Computed values

| Formula | Case | Functional | Result |
|---|---|---|---|
| first intermediate in the aqueous cleavage of the Ge-Ge bond of Ge(GeH3)(OH)F-GeH3 (a cluster model of germanium) by water | 3 further explicit waters, in pure water, associative path; at this point: adduct | B3LYP-D4/C-PCM | r(Ge–Ge_leaving) 2.449 Å |
| the intermediate in the aqueous oxidation of the Ge-Ge bond of Ge(GeH3)(OH)F-GeH3 (a cluster model of germanium) by peracetic acid | 3 further explicit waters, etchant at 1 mol/L, multistep oxidation; at this point: adduct | B3LYP-D4/C-PCM | r(Ge–Ge_leaving) 2.448 Å |
| intermediate in the aqueous cleavage of the Ge-Ge bond of Ge(GeH3)3-GeH3 (a cluster model of germanium) by water (helped by H3PO4) | 3 further explicit waters, etchant at 1 mol/L, direct path with no adduct; at this point: with the bond broken and a new group on the center | B3LYP-D4/C-PCM | r(Ge–Ge_leaving) 4.230 Å; new Ge–O bond length 1.947 Å; new bond–leaving group bond angle 46 ° |
| the first transition state in the aqueous cleavage of the Ge-Ge bond of GeH(GeH3)2-GeH3 (a cluster model of germanium) by acid hydrolysis with H3O⁺ | 3 further explicit waters, etchant at 1 mol/L, dissociative path; at this point: Ge-Ge breaks and H transfer | B3LYP-D4/C-PCM | r(Ge–Ge_leaving) 2.713 Å; magnitude of the unstable-mode frequency 1201 cm-1 |
| intermediate in the aqueous cleavage of the Ge-Ge bond of Ge(GeH3)(OH)2-GeH3 (a cluster model of germanium) by HF | 2 further explicit waters, etchant at 1 mol/L, direct path with no adduct; at this point: with the bond broken and a new group on the center | B3LYP-D4/C-PCM | r(Ge–Ge_leaving) 4.205 Å; new Ge–F bond length 1.787 Å; new bond–leaving group bond angle 158 ° |